AuGeSb (space group F-43m), +3% uniaxial strain along [110]
functional: MACE-MPA-0 (machine-learned potential)
strain-induced change in total energy: 0.825 meV/atom
uniaxial stress (tension positive): 0.330 GPa

HgZn₃SSe₃ (space group Cm, #8), +2.4% biaxial strain parallel to (001), zero out-of-plane strain
functional: PET-OMat-S (machine-learned potential)
strain-induced change in total energy: 10.22 meV/atom
direction-averaged in-plane stress σ_ip (positive for tension): 2.662 GPa